c-Si (Fd-3m) at a substitutional S doping level of 3.9×10²⁰ cm⁻³ (atomic fraction 0.781%), neutral dopants in a periodic supercell, undoped r2SCAN lattice parameters, without SOC / r2SCAN (remark: not checked against measurements; its carriers are neither clearly free nor bound) / theoretical in-gap impurity band centroid above the valence band edge: 0.70 eV / theoretical lowest energy of the dopant-induced band in the gap, referenced to the top of the valence band: 0.38 eV / theoretical E_top − E_VBM for the impurity band in the gap: 0.82 eV / occupancy of the in-gap impurity band: 94 % / in-gap IB weight on S: 13 % / percentage of the dopant-induced band in the gap residing on the atoms next to sulfur: 33 %
reaction Ni(CH2CHCH2)(Cp)* → Ni(CH2CHCH)(Cp)* + H* on Al/Ni-terminated NiAl(110) precovered with 3.0 (Cp) per nm², A = 1.64 nm² / rev-vdW-DF2 (remark: the barrier may be too high, as the path starts above the reactants' lowest state) / transition-state C–H bond length for the bond being broken: 1.65 Å / transition-state imaginary-mode wavenumber with immobile slab atoms, sign dropped: 761 cm-1 / Bader charge on the adsorbate in the transition state (net): -0.26 e / change in forward activation energy on including zero-point energy: -0.20 eV
amorphous In-Ga oxide (In:Ga = 1:5), Ga atom (bonded to 5 O; to 4 O without the defect; 3.56 Å from the defect) at interstitial H (charge -1; as H on metal; nearest metals Ga at 1.5 Å, In at 2.2 Å, Ga at 2.7 Å, Ga at 3.1 Å and Ga at 3.2 Å) / LAK on r²SCAN geometries (remark: such values missed their lab check; a learned potential made the glass; usually not the lowest form at this charge) / quadrupole interaction constant C_Q of the ⁷¹Ga nucleus: 11.4 MHz
low quartz (SiO2), defect pair of S substituting for O and Sn substituting for Si, global-minimum configuration found for each charge state / HSE06 (remark: not checked against measurements) / defect relaxation volume for q = 0: 40.4 Å^3 / slope of the defect formation energy versus biaxial strain in the (001) plane (tensile positive) for charge state 0: -152 meV/% / rate of change of the formation energy with uniaxial-stress tensile strain along [100], q = 0, lowest value over orientations: -108 meV/% / dE_f/dε for uniaxial stress ∥ [100] (ε > 0 in tension, q = 0, max. over orientations): -30 meV/%
bare Ir(111), C atom (in CH3; bonded to 3 H, and to Ir of the surface) of the adsorbed product of the step OMe* → O* + CH3* (earlier: OMe is adsorbed alone), coverage 0.98 per nm² / r²SCAN ΔSCF on r²SCAN+rVV10 geometries (remark: not checked against measurements; the product may have lower forms) / core-level C 1s binding-energy shift (relative to C bonded to 3 H and O in gaseous MeOH, after adding the adsorbate-free surface's work function): -4.47 eV / initial-state part of the C 1s shift (relative to C bonded to 3 H and O in gaseous MeOH, after adding the adsorbate-free surface's work function): -0.60 eV / final-state (screening) part of the C 1s shift (relative to C bonded to 3 H and O in gaseous MeOH, after adding the adsorbate-free surface's work function): -3.87 eV
Ga-Zn-O in the amorphous phase (Ga:Zn at. ratio 1:1), O atom (bonded to 2 Ga and 1 Zn at 1.81 to 1.93 Å), no defects, quench #6 / r²SCAN with semicore states (remark: such values missed their lab check; a learned potential made the glass) / ¹⁷O quadrupole coupling C_Q (eQV_zz/h): 4.80 MHz
SiO2 on 4H-SiC(11-20), Si atom (bonded to 2 O at 1.62 to 1.68 Å, 1 C at 1.94 Å and 1 Si at 2.43 Å; 1.3 Å from the defect's centre; 0.6 Å into the amorphous SiO2 from the interface) at an O vacancy (charge 0; 0.6 Å into the amorphous SiO2 from the interface) in a stack / HSE06 (remark: one small model of the interface) / net charge on Si from ground-state IAO population analysis: 1.23 e
rutile GeO2, Ir substituting for Ge, global-minimum configuration found for each charge state / r2SCAN (remark: the supercell may bias an open shell's anisotropy; not checked against measurements) / slope of the defect formation energy versus biaxial strain in the (001) plane (tensile positive) for charge state 0: -31 meV/% / strain coefficient of the formation energy for uniaxial stress along [100], tension positive, charge state q = 0: -8 meV/%
(111) surface of germanium with every outermost atom terminated by a single hydrogen atom, etch step (*Ge)GeHCl2 → *GeH + GeCl2(g) (GeCl2 leaving), in-plane cell area of 1.25 nm² / transition-state theory on rev-vdW-DF2//r²SCAN+rVV10 (remark: r2SCAN+rVV10 missed its lab check on barriers) / log10(k/s⁻¹) for barrier crossing at 25 °C: -10.8 / log10(k/s⁻¹) for barrier crossing at 250 °C: -0.7 / log10(k/s⁻¹) for barrier crossing at 600 °C: 4.8
gas-phase dissociative electron attachment e⁻ + WHEt5 → WEt5⁻ (rearranged) + H / r²SCAN-D4//ωB97X-D3(BJ) (remark: not checked against measurements) / thermochemical reaction threshold ΔE(0 K): 1.45 eV
dissociation of adsorbed Rh(CH2CHCH2)3 into adsorbed Rh(CH2CHCH2)2(CH2CHCH) and H on Rh(100) / r²SCAN+rVV10//rev-vdW-DF2 (remark: this method puts whole depositions too far uphill; a bond is so stretched that an adsorbate may be little more than its pieces) / ΔrE for separately adsorbed species: -0.62 eV
surface reaction AlBrI* → AlBr* + I* on aluminum-terminated D023-ZrAl3(110) / RPBE//rev-vdW-DF2 / ETS − EIS, with the adsorbed reactant as initial state: 0.13 eV
monoclinic HfO2 in P21/c, defect pair of Ca substituting for Hf and a vacant O site, 3-coordinate O site, mean O–Hf bond length 2.08 Å, spin-only moments 0 μB (charge +2) and 1 μB (charge +1), charge +1 in a higher-lying local minimum / HSE06 (remark: one charge is never the lowest (negative U); the host also self-traps holes; such barriers missed their lab check, and real ones can be far lower) / classical activation energy for hole capture at charge +1, from the CC diagram: 1.74 eV / Marcus barrier for valence-band hole capture by the +1 charge state: 1.62 eV
Zn4SeS3 in P-43m, Ir substituting for Zn, ordered phase of the alloy / DD-RSH-CAM / emission FWHM at room temperature for electron capture in charge state +1: 0.37 eV
interstitial O atom near the interface of Al2O3 with GaN(0001), 5.4 Å into the GaN from interface 2, the N face, (000-1), of GaN against Al2O3, bonded to 4 Ga at charge +2, bonded to 2 Ga + 1 N at charge 0, Fermi level at the VBM of GaN, against O2 molecules / HISS (remark: one site in one model; not checked against measurements) / defect formation energy in charge state 0: 1.75 eV
β-Si3N4 in P63/m, Zn substituting for Si, neutral defect with 2 unpaired electrons, concentration 1 × 10²⁰ cm⁻³, directionally averaged / r²SCAN + T-matrix and Boltzmann transport (remark: this method missed its lab check; leaves out scattering by the defect's spin or reorientation; may not be converged in the phonon mesh; this method makes the pure crystal's conductivity far too high; the force constants are rough; sensitive to a small gap between the defect's levels) / increase in inverse thermal conductivity at room temperature: 10 m K/kW